DFT results

non-crystalline Si3N4 with 4.3 surface NH2 and 4.3 surface NH per square nanometer, reaction [CH3O3S]* + Mo(CO)6 → [CH3O3S]Mo(CO)5* + CO at a full inhibitor layer of methanesulfonic acid (bound by MeSO3H + NH2* → CH3SO3* + NH3; 3.4 per nm²), supercell area of 1.16 nm² by HSE06-D3(BJ)//r2SCAN+rVV10 (remark: not checked against measurements; its edge-sharing tetrahedra may be unusually reactive; one patch of a glass that a learned potential made; the slab has a lower form) => transition-state energy relative to the separated reactants 0.64 eV, energy barrier with respect to the adsorbed state 1.35 eV, final-state energy with products adsorbed, relative to reactants at infinite separation 0.41 eV, overall reaction energy, separated reactants to separated products 0.41 eV
SiOCH, modeled as methylated amorphous SiO2 with 2.8 Si-CH3 and 1.4 OH per nm², reaction [C2H3O2]* + CoCp2 → C5H5* + [C2H3O2]Co(C5H5) (CoCp2 = bis(cyclopentadienyl)cobalt) at a full inhibitor layer of acetic acid (bound by AcOH + OH* → C2H3O2* + H2O; 0.7 per nm²), supercell area of 1.45 nm² by optB88-vdW//r2SCAN+rVV10 (remark: not checked against measurements; a higher saddle may lie on the way; from a constrained structure, not a true saddle; its electronic state is in doubt; one patch of a glass that a learned potential made; the slab may have a lower form) => transition-state energy relative to the separated reactants 2.11 eV, energy barrier with respect to the adsorbed state 2.86 eV